Computed values

YbCrMnP₂ [I4̄m2, #119] | r2SCAN | optical reflectivity R at 450 nm: 40 % | optical reflectivity R at 550 nm: 43 % | optical reflectivity R at 633 nm: 42 % | optical reflectivity R at 650 nm: 43 %
Ca₅AuGa₄ [P4/mmm, #123] | r2SCAN | optical reflectivity R at 450 nm: 48 % | optical reflectivity R at 550 nm: 64 % | optical reflectivity R at 633 nm: 71 % | optical reflectivity R at 650 nm: 72 %
LaCuAl₄Ge₂ [R3̄m, #166] | r2SCAN | optical reflectivity R at 450 nm: 50 % | optical reflectivity R at 550 nm: 52 % | optical reflectivity R at 633 nm: 50 % | optical reflectivity R at 650 nm: 49 %
MgGa₃Al [Cmce, #64] | r2SCAN | optical reflectivity R at 450 nm: 84 % | optical reflectivity R at 550 nm: 82 % | optical reflectivity R at 633 nm: 82 % | optical reflectivity R at 650 nm: 82 %
V₂FePd [P4/mmm, #123] | r2SCAN | optical reflectivity R at 450 nm: 62 % | optical reflectivity R at 550 nm: 60 % | optical reflectivity R at 633 nm: 63 % | optical reflectivity R at 650 nm: 64 %
PtCu₂Sn₈ [C2/m, #12] | r2SCAN | optical reflectivity R at 450 nm: 66 % | optical reflectivity R at 550 nm: 68 % | optical reflectivity R at 633 nm: 69 % | optical reflectivity R at 650 nm: 69 %
TaV2Ga [P4/mmm] | r2SCAN | optical reflectivity R at 450 nm: 50 % | optical reflectivity R at 550 nm: 57 % | optical reflectivity R at 633 nm: 54 % | optical reflectivity R at 650 nm: 54 %
Y₂Zn₂In₃ [Cmcm, #63] | r2SCAN | optical reflectivity R at 450 nm: 56 % | optical reflectivity R at 550 nm: 60 % | optical reflectivity R at 633 nm: 58 % | optical reflectivity R at 650 nm: 57 %